Calculated properties

| formula | space group | system | functional | remark | result |
|---|---|---|---|---|---|
| β-Si3N4(0001) surface with 6.0 NH2/nm² and 6.0 NH/nm² | - | reaction Hf-N-H* + WF6 → Hf-N-WF5* + HF (next cycle's ligand exchange; following N-H* + HfCl4 → N-HfCl3* + HCl and then N-HfCl3* + NH3 → N-HfCl2(NH2)* + HCl and then N-HfCl2(NH2)* + NH3 → N-HfCl(NH2)2* + HCl and then N-HfCl(NH2)2* + NH3 → N-Hf(NH2)3* + HCl; the grafted Hf is bonded to one N and two NH2 of the surface), 1.50 nm² slab cell | RPBE//r2SCAN+rVV10 | not checked against measurements; other bonds change too | energy change on going from the separated reactants to the separated products -0.70 eV; reaction energy to the adsorbed product state, referenced to the separated reactants, before desorption -0.72 eV; E_des of the gaseous product 0.02 eV |
| O-site Cl dopant in amorphous InGaZnO (In/Ga/Zn = 1/3/6) | - | charge -1, as a chloride ion, with two electrons trapped near it, with Cl bonded to Ga at 2.38 Å, Zn at 2.71 Å | DFT (r2SCAN) | a learned potential made the glass; in a larger cell the conduction band may take its electrons | highest harmonic wavenumber of the defect with the host atoms frozen 241 cm^-1; q_Bader of that Cl -0.69 e |
| gas-phase silylation Rh(acac)(cod) + Si2H6 → Rh(SiH3)(cod) + SiH3OC(CH3)(CHC(CH3)(O)) | - | acac: acetylacetonate, cod: 1,5-cyclooctadiene | ωB97M-V//ωB97X-D3(BJ) | not checked against measurements | enthalpy of reaction at 298 K 97.7 kJ/mol; molar Gibbs energy change on reaction at 100 °C and a pressure of 1 bar 81.9 kJ/mol; molar Gibbs energy change on reaction at 200 °C and a pressure of 1 bar 77.6 kJ/mol; molar Gibbs energy change on reaction at 300 °C and a pressure of 1 bar 73.4 kJ/mol; molar Gibbs energy change on reaction at 400 °C and a pressure of 1 bar 69.2 kJ/mol |
| zircon-type hafnium(IV) silicate | - | P replacing Si, charge -2, spin 1/2, about C1 symmetry, nucleus: Si with 4 O at 1.66 to 1.75 Å and 1 P at 2.44 Å, 2.44 Å from the atom with the most spin | r2SCAN on HSE06 geometries | this charge is never the stable one | net spin within the atom's Voronoi cell 0.038 electrons |
| the reaction tmeda* → CH3N(CH3)CH2CHN(CH3)CH3* + H* on Co(0001) | - | tmeda: tetramethylethylenediamine | harmonic transition-state theory on rev-vdW-DF2 | this method missed its lab check on barriers | log10 of the forward rate constant in s⁻¹ at 200 °C 9.0; log10 of the forward rate constant in s⁻¹ at 300 °C 9.9; log10 of the forward rate constant in s⁻¹ at 400 °C 10.5; 300 °C reverse rate constant per site at unit coverages, log10(k/s⁻¹) 6.6; log₁₀ of the surface reaction probability per collision from the gas phase at 300 °C 0.0 |
| the gas-phase dissociative electron attachment e⁻ + SnH3Et → SnH3 + C2H5⁻ | - | - | r2SCAN-D4//ωB97X-D3(BJ) | not checked against measurements | thermochemical threshold at 0 K 2.88 eV |
| amorphous phase of In-Ga-Zn-O with 2:1:3 cation stoichiometry | - | O atom (bonded to 2 In, 1 Ga and 1 Zn; 3.40 Å from the defect) at an O vacancy holding one H (charge -1; as H on metal; the missing O was bonded to 2 In and 1 Zn; nearest metals Zn at 1.8 Å, In at 2.1 Å, In at 2.3 Å, In at 3.3 Å and In at 3.4 Å) | HSE06 on r2SCAN geometries | such values missed their lab check; a learned potential made the glass; metals trap two of the electrons, and in HSE06 such forms are almost never as stable as charge +1; includes a lasting rearrangement of the glass | ¹⁷O quadrupole coupling constant (C_Q) 4.08 MHz |
| molybdenum | Im-3m, #229 | vacancy-assisted Hf migration, occupying the Mo lattice site, associated with a missing Mo atom | optB86b-vdW on r2SCAN geometries | not checked against measurements | migration energy for three-dimensional diffusion 1.26 eV; E_saddle,max (solute hops) − E_min (solute–vacancy pair) 0.88 eV; solute–vacancy binding energy (positive = attractive) 0.07 eV |
| Si-O bond breaking by the HF/H3O⁺ pair in the water-solvated Si(CH3)(OH)2-OSiH3 cluster model of a low-dielectric-constant organosilicate | - | extra explicit H2O: 3, etchant: 1 mol/L, preassociated, mechanism: associative, path: alternative to lowest found | LC-ωPBE-D3(BJ)/SMD//B3LYP-D4 | this method missed its lab check | Δ‡G at 25 °C (greatest increase from the reactants or any preceding local minimum) 67.1 kJ/mol |
| gas-phase dissociative ionization e⁻ + Ta(NtBu)(NEt2)3 → Ta(NEt2)3⁺ + NtBu + 2 e⁻ | - | - | B2GP-PLYP-D3(BJ)//ωB97X-D3(BJ) | not checked against measurements | thermochemical threshold at 0 K 11.08 eV |
| aluminium nitride | F-43m, #216 | N-site As at the (111) ISF, charge state 0 | PBEsol on rescaled r2SCAN geometries (VASP) | not checked against measurements | segregation energy at the site closest to the fault plane (negative = bound) 0.240 eV; minimum segregation energy among sites near the fault, negative if attractive -0.062 eV |
| clean GaN(11-20) surface | - | reaction Ge (adatom) + Ga (top layer) → Ge (top layer) + Ga (adatom) (incorporation of an adatom), 1.14 nm² slab cell | rev-vdW-DF2//r2SCAN+rVV10 | not checked against measurements | incorporation energy, with negative values meaning that incorporation is favored -0.53 eV |
| gaseous GeFBr3 | - | name: tribromofluorogermane | ωB97M-V without VV10//ωB97X-D3(BJ) | not checked against measurements | mean static electronic polarisability 13.9 Å^3 |
| alpha-quartz silicon(IV) oxide | P3_221, #154 | vacancy-Hf pair (v_O–Hf_Si), N↑ − N↓ equivalent to 0 μB at q = 0 and 1 μB at q = -1 | HISS | the same atoms are lower as another defect; such barriers missed their lab check, and real ones can be far lower | non-radiative electron-capture barrier by Marcus theory, starting from charge state 0 0.00 eV |
| the reaction IrH(CO)4(g) + 9/2 O3(g) → Ir(s) + 4 CO2(g) + 9/2 O2(g) + 1/2 H2O(g) | - | - | ωB97M-V with measured sublimation enthalpies | this method missed its lab check | reaction enthalpy at 298 K -19.81 eV |
| Ca-substituted polar orthorhombic Hf0.5Zr0.5O2 with Ca on 3.12% of cation sites and 1.56% of the O sites vacant to compensate it | - | -2% biaxial strain relative to the polar phase's (001) plane, lowest-energy orientation for this phase, one Zr16Hf15CaO63 SQS cell | DFT-PBEsol | not checked against measurements | total energy relative to the ferroelectric orthorhombic (Pca2_1) film -23.7 meV per formula unit |
| CH3CHCH2* → CH2CHCH2* + H* on Rh(111) precovered with 9.9 CO/nm² | - | simulation cell of 1.01 nm² in the surface plane | rev-vdW-DF2 | this method missed its lab check on clean surfaces' barriers; any barrier to entering the layer is left out | transition-state energy referenced to the vapor-phase reactant -0.14 eV |
| gaseous SeH(NHMe) | - | name: hydrido(methylamido)selenium | binary-encounter-Bethe (BEB) theory on Hartree-Fock orbitals with an ωB97M-V threshold | not checked against measurements | total electron-impact ionization cross section Q_ion(10 eV) 0.214 Å²; total electron-impact ionization cross section Q_ion(12 eV) 0.795 Å²; total electron-impact ionization cross section Q_ion(15 eV) 1.94 Å²; total electron-impact ionization cross section Q_ion(20 eV) 4.03 Å²; total electron-impact ionization cross section Q_ion(30 eV) 6.96 Å²; total electron-impact ionization cross section Q_ion(50 eV) 9.22 Å² |
| diamond-cubic germanium | - | substitutional Ru atom, N↑ − N↓ equivalent to 0 μB at q = 0 and 1 μB at q = -1 | HISS | such values missed their lab check | full width at half maximum of the emission band at 0 K for hole capture at charge -1 0.11 eV |
| layered hexagonal AlN co-doped with 16.7 cat% Ca and 16.7 cat% Ti, held flat | - | cell and ions relaxed to zero stress, single Al32Ca8Ti8N48 SQS cell | DFT (LDA) | the same calculation in HSE06 missed its lab check | theoretical bandgap (counting any defect levels) 0.41 eV |
| O-site F dopant in amorphous InGaZnO (In/Ga/Zn = 1/1/2) | - | on a fourfold O site with Zn (1.97, 2.07 Å) and In (2.13, 2.29 Å) neighbors in the pristine host, Fermi energy at the conduction band edge, with respect to ½F2 and ½O2 | DD-PBE0 | a learned potential made the glass; not checked against measurements; one site in one model; the ion has left its site, so it's more like an interstitial near a neutral vacancy; includes a lasting rearrangement of the glass | formation energy of the defect in the -1 charge state 0.27 eV |
| Ru(CH3NC(CH3)NCH2) adsorbate on the Ru(10-15) slab | - | - | rev-vdW-DF2 | - | q_ads (Bader) -0.27 e; work function change upon adsorption at one adsorbate per 1.35 nm² -0.93 eV; upper end of the adsorbate's harmonic vibrational spectrum 3058 cm^-1 |
| indium monoantimonide | F-43m, #216 | In-site B at the (111) ISF, charge state 0, relative to its bulk site | r2SCAN (VASP) | not checked against measurements; the reference site may not be converged | E_seg (hexagonal stacking, 0.5 Å from the fault midplane toward the cation face) 0.041 eV; site energy E_site in hexagonal (ABA) stacking at a distance of 3.3 Å from the central plane of the fault in the anion-face direction 0.064 eV; segregation energy in a cubic-stacked layer 4.3 Å from the fault centre towards the cation face 0.002 eV; site energy at 7.1 Å from the fault center toward the anion face (cubic stacking) 0.024 eV |
| zincblende boron monophosphide | F-43m, #216 | C replacing B, charge state +1 | DFT (r2SCAN) | - | C off-site displacement Δr 0.00 angstrom |